r²SCAN+rVV10 with HSE06 band edges run on monolayer GaSe on Cu(100) (remark: this method failed a lab check: a barrier's change between two contacts, against spectra) finished: electron barrier = 0.708 eV, hole barrier = 2.28 eV
r²SCAN+rVV10 with HSE06 band edges run on delafossite PtCoO2 (01-12)/orthorhombic BaB2Se6 (001) Schottky contact (remark: this method failed a lab check: a barrier's change between two metals on one substrate) finished: electron barrier = 1.97 eV, hole barrier = 0.615 eV
r²SCAN+rVV10 with HSE06 band edges run on TiN (001)/AlF3 (10−10) interface finished: electron barrier = 2.43 eV
r²SCAN+rVV10 with HSE06 band edges run on hexagonal Hf (10-11)/tetragonal CuAlS2 (101) Schottky contact (remark: this method failed a lab check: a barrier's change between two metals on one substrate) finished: electron barrier = 1.20 eV, hole barrier = 1.93 eV
r²SCAN+rVV10 with HSE06 band edges run on Au (111)/MgCO3 (10−14) interface finished: electron barrier = 3.49 eV
r²SCAN with hybrid band edges run on a-Sc2O3 on GaN (remark: a learned potential made the glass; this method failed a lab check: barrier for electrons) finished: electron barrier = 1.55 eV [lab value: the interface of GaN with Sc2O3: conduction band offset 2.1 eV (Sc2O3's edge is the higher, plasma-enhanced MBE film, XPS)]
r²SCAN+rVV10 with HSE06 band edges run on CrB-type TaB (010)/cubic SrTe (100) Schottky contact (remark: this method failed a lab check: a barrier's change between two metals on one substrate) finished: electron barrier = 0.179 eV, hole barrier = 2.02 eV
r²SCAN+rVV10 with HSE06 band edges run on I4/m Ti5Se4(100) on Pnma SrV2O6(001) (remark: this method failed a lab check: a barrier's change between two metals on one substrate) finished: electron barrier = 0.522 eV, hole barrier = 3.68 eV
r²SCAN+rVV10 with HSE06 band edges run on fcc Rh (110)/TiO2 (101) (I41/amd) Schottky contact, lattice match 2 (remark: this method failed a lab check: a barrier's change between two metals on one substrate) finished: electron barrier = 0.345 eV, hole barrier = 3.25 eV [lab value: Rh on TiO2 (rutile): Schottky barrier for electrons 0.6 eV (n-type, in air)]
r²SCAN+rVV10 with HSE06 band edges run on bcc Ta (110)/trigonal CaMg2As2 (10-11) Schottky contact (remark: this method failed a lab check: a barrier's change between two metals on one substrate) finished: electron barrier = 0.205 eV, hole barrier = 1.64 eV
r²SCAN+rVV10 with HSE06 band edges run on monolayer SnS in contact with Pt (100) (remark: the sheet didn't stay whole; this method failed a lab check: a barrier's change between two contacts, against spectra) finished: electron barrier = 0.956 eV, hole barrier = 1.18 eV
r²SCAN+rVV10 with HSE06 band edges run on Cu (001)/SrO-terminated SrTiO3 (001) interface finished: electron barrier = 0.550 eV
r²SCAN+rVV10 with HSE06 band edges run on Li(110) on SrO(001) (rock salt structure) finished: electron barrier = 0.773 eV
r²SCAN+rVV10 with HSE06 band edges run on Fm-3m Au(100) on Fm-3m SnF3(100) (remark: this method failed a lab check: a barrier's change between two metals on one substrate) finished: electron barrier = 1.37 eV, hole barrier = 2.60 eV
r²SCAN+rVV10 with HSE06 band edges run on fcc Au (111)/rhombohedral B6P (0001) Schottky contact (remark: this method failed a lab check: a barrier's change between two metals on one substrate) finished: electron barrier = 1.53 eV, hole barrier = 1.67 eV
r²SCAN+rVV10 with HSE06 band edges run on orthorhombic FeAl6 (100)/rhombohedral CdCN2 (01-12) Schottky contact (remark: this method failed a lab check: a barrier's change between two metals on one substrate) finished: electron barrier = 1.82 eV, hole barrier = 1.77 eV
r²SCAN+rVV10 with HSE06 band edges run on rhombohedral Bi (0001)/hexagonal K3Sb (0001) Schottky contact (remark: this method failed a lab check: a barrier's change between two metals on one substrate) finished: electron barrier = 0.613 eV, hole barrier = 0.255 eV
r²SCAN+rVV10 with HSE06 band edges run on hexagonal Zr (0001)/cubic InP (111)A Schottky contact, lattice match 3 (remark: this method failed a lab check: a barrier's change between two metals on one substrate) finished: electron barrier = 0.768 eV, hole barrier = 0.614 eV
r²SCAN+rVV10 with HSE06 band edges run on Ga (010)/Ta2O5 (111) interface finished: electron barrier = 0.595 eV
r²SCAN+rVV10 with HSE06 band edges run on Fm-3m Cu(111) on P-3m1 Mg3Sb2(10-11), fit 2 (remark: this method failed a lab check: a barrier's change between two metals on one substrate) finished: electron barrier = 0.0355 eV, hole barrier = 0.482 eV
r²SCAN with HSE06 band edges run on HfGe2/Ge (110) interface finished: electron barrier = 0.618 eV, hole barrier = 0.0347 eV
r²SCAN+rVV10 with HSE06 band edges run on monolayer SnS on RuAl(110) (remark: this method failed a lab check: a barrier's change between two contacts, against spectra) finished: electron barrier = 0.997 eV, hole barrier = 1.14 eV
r²SCAN with hybrid band edges run on a-GaScO3 on 4H-SiC (remark: a learned potential made the glass; this method failed a lab check: barrier for electrons) finished: electron barrier = 0.153 eV
r²SCAN+rVV10 with HSE06 band edges run on monolayer MoTe2 on Pb(111) (remark: this method failed a lab check: a barrier's change between two contacts, against spectra) finished: electron barrier = 0.499 eV, hole barrier = 0.877 eV